Simulation summary

When ZrAuCu (space group P-6m2) is calculated with r2SCAN+rVV10, the mean density of states in a window of roughly ±0.4 eV centred on EF is 0.585 states/eV per atom.
When a neutral Ag vacancy (VAg) in Co2AuAgSn4 (space group P2/m, No. 10) (32-atom cell, from the pure elements) is calculated with DFT (LDA) (remark: doubtful: it includes the strain energy of another functional's geometry), the defect formation enthalpy ΔHf is 1.1 eV.
When a neutral Al-on-Ni antisite (AlNi) (site 2 of 3) in Sr2Ni4AlGe3 (space group P-4m2, No. 115) (30-atom cell, from the pure elements) is calculated with DFT-PBEsol, the defect formation enthalpy ΔHf is 0.0 eV.
When La3AgO6(110) surface (space group P2/m, No. 10) (9.5 Å film) is calculated with MACE-MPA-0 (machine-learned potential), the specific surface energy is 0.6 J m-2.